r2SCAN with HSE06 band edges gives Ce replacing Al (Ce(Al)) in AlGa₃P₄ (space group P4̄3m) (an ordered alloy) (remark: not checked against measurements) a maximum stable charge state of 1 e and a lowest thermodynamically stable charge state of 0.00 e.
r2SCAN+rVV10 with HSE06 band edges predicts that Te replacing Sb (Te(Sb)) in AlGaSb₂ (space group P4̄m2) (an ordered alloy) (remark: this method missed its lab check) has a maximum stable charge state of 1 e and a lowest thermodynamically stable charge state of 0.00 e.
hybrid DFT (HSE06) gives Sb on S's site in galena (PbS) (space group Fm-3m) (remark: this method missed its lab check) a maximum stable charge state of 0.00 e and a lowest thermodynamically stable charge state of -1 e.
hybrid DFT (HSE06) predicts that Mg replacing Al (Mg(Al)) in rhombohedral perovskite AlLaO₃ (remark: a lower state may be missing; the carriers may be the host's own; a charge may not be stable; a further charge may be stable; not checked against measurements) has a maximum stable charge state of 1 e.
r2SCAN with HSE06 band edges predicts that a potassium atom occupying a titanium lattice site in rhombohedral BaTiO$_{3}$ (remark: a charge may not be stable; a further charge may be stable) has a maximum stable charge state of 1 e.
DD-RSH-CAM predicts that Ba on Zn's site in ZnInGaO4 (space group R3m) (remark: a further charge may be stable) has a maximum stable charge state of 1 e.
dielectric-dependent range-separated hybrid r2SCAN gives free-standing 1T-HfS₂ monolayer with Ti at the S site (remark: a further charge may be stable) a highest stable charge state of 2 e and a minimum stable charge state of -1 e.
DD-RSH-CAM predicts that F replacing Sb (F(Sb)) in Al₈As₇Sb (space group F4̄3m) (an ordered alloy) (remark: a further charge may be stable) has a maximum stable charge state of 2 e and a lowest thermodynamically stable charge state of 0.00 e.
r2SCAN with HSE06 band edges gives Ba replacing Ta (Ba(Ta)) in Aurivillius-phase Bi₂O₉SrTa₂ (space group Cmc2₁) a maximum stable charge state of 1 e and a lowest thermodynamically stable charge state of -3 e.
hybrid DFT (HSE06) predicts that Au in an interstitial position (Auᵢ) in HfO₄Si (space group I4₁/amd) (remark: a further charge may be stable; a lower state may be missing; the carriers may be the host's own; this method missed its lab check) has a maximum stable charge state of 3 e and a lowest thermodynamically stable charge state of -1 e.
r2SCAN with HSE06 band edges gives Al replacing Zr (Al(Zr)) in O₂Zr (space group P4₂/nmc) (remark: this method missed its lab check) a maximum stable charge state of 3 e and a lowest thermodynamically stable charge state of -1 e.
hybrid DFT (HSE06) predicts that Cr in an interstitial position (Crᵢ) in CdMg₃Te₄ (space group P4̄3m) (an ordered alloy) (remark: a lower state may be missing; a further charge may be stable; this method missed its lab check) has a maximum stable charge state of 2 e and a lowest thermodynamically stable charge state of 0.00 e.
DD-RSH-CAM predicts that a substitutional Er impurity at the Ge site in Ge$_{4}$Se$_{3}$S (space group P$\bar{1}$, No. 2) (an ordered alloy, on the 2i site with 1 S + 2 Se neighbours at a mean 2.53 Å) (remark: a further charge may be stable; this method missed its lab check) has a maximum stable charge state of 1 e and a lowest thermodynamically stable charge state of 0.00 e.
hybrid DFT (HSE06) predicts that I replacing Se (I(Se)) in rhombohedral Bi₂Se₃ (on the 6c site with 3 Bi neighbours at a mean 2.85 Å) (remark: a further charge may be stable; this method missed its lab check) has a maximum stable charge state of 1 e and a lowest thermodynamically stable charge state of 0.00 e.
hybrid DFT (HSE06) predicts that F in an interstitial position (Fᵢ) in Bi₃SbTe₆ (space group R3̄m) (an ordered alloy) (remark: a lower state may be missing; this method missed its lab check) has a maximum stable charge state of 1 e and a lowest thermodynamically stable charge state of -1 e.
hybrid DFT (HSE06) predicts that Y replacing Ti (Y(Ti)) in cubic O₃SrTi (remark: not checked against measurements) has a maximum stable charge state of 1 e.